First-principles data

Calculations on shandite-type Ni₃In₂Se₂ (-2.25% (112̄0) biaxial strain) with DFT-r2SCAN yield a lowest optical phonon at the zone centre (negative if imaginary) of 82.46 cm⁻¹.

Calculations on CsAgPo (P4/nmm) with DFT-HSE06 yield a volume of 39 Å³ per atom.

With rev-vdW-DF2, we obtain for orthorhombic Ta₂V₃ (No. 69) (under an applied pressure of 8 GPa) a volume of 15 Å³ per atom.

With HISS, we obtain for cubic VMnFeSn (No. 216) a volume of 13 Å³ per atom.